First-principles data

crystal, symmetry, system, theory, remark, result
full-Heusler Ru₂SnTi, -, arsenic incorporated on the tin sublattice, HSE06, further charges may be stable, transition level above valence band (+1/0) 0.67 eV; transition level below conduction band (+1/0) 0.00 eV
monoclinic Ga₄MgO₇, "C2/c, monoclinic", -, r2SCAN, -, nearest neighbours (Ga–O) 1.80 Å; nearest neighbours (Mg–O) 2.01 Å
tetragonal CuIn₂PS₂, "I4̄m2, tetragonal", "magnesium incorporated on the indium sublattice, in the growth limit that most favours this defect", r2SCAN with HSE06 band edges, -, formation energy with Fermi level in mid gap 1.08 eV
monoclinic Bi₂O₃, "P2₁/c, monoclinic", "sulfur incorporated on the oxygen sublattice, at (0.07, 0.13, 0.82), Wyckoff 4e, for the growth condition that minimizes the defect's E_f", r2SCAN with HSE06 band edges, further charges may be stable, formation energy with Fermi level in mid gap 1.31 eV
Zr3N4, Pnma, interstitial N, HSE06, further charges may be stable, transition level above valence band (+3/+1) 0.48 eV; transition level below conduction band (+3/+1) 1.51 eV; transition level above valence band (+1/-1) 1.10 eV; transition level below conduction band (+1/-1) 0.88 eV; transition level above valence band (-1/-3) 1.88 eV; transition level below conduction band (-1/-3) 0.11 eV
orthorhombic CoRu(100), "Pmma, orthorhombic", CoRu termination above CoRu, r2SCAN, -, tensile surface stress averaged over directions 2.6 N/m
trigonal Fe₂Ga₃(0001), "P3̄m1, trigonal", Ga termination above Fe, r2SCAN, -, moment within spheres of topmost atoms (Fe) 2.67 μB
monoclinic Au₁₁Mn₃(100), "C2/m, monoclinic", 2 Au termination above 2 Au and MnAu, r2SCAN, -, surface energy 1.2 J/m²
Zr3CoNiPdAl3, P-6, "(11-20) surface, ending in 2 Al over CoNiPd and, on the other side, ending in Al over Zr", r2SCAN, -, mean surface energy 2.03 J/m²; mean tensile surface stress averaged over directions 1.4 N/m
3C-CSi, -, vacancy–vacancy complex (Va_C–Va_C), r2SCAN, -, "lowest energy found relative to the nearest pair (charge 0, 4.36 Å apart) 1.76 eV"
CaSnO2S, P4mm, "(100) surface, ending in half a plane of SnOS over CaO", r2SCAN, -, outer atoms move out from slab middle (Sn) -0.27 Å; outer atoms move out from slab middle (O) -0.04 Å; outer atoms move out from slab middle (S) 0.16 Å
tetragonal AlNb₅Sn₂(101), "I4/mcm, tetragonal", Nb termination above Sn, r2SCAN, -, surface energy 1.9 J/m²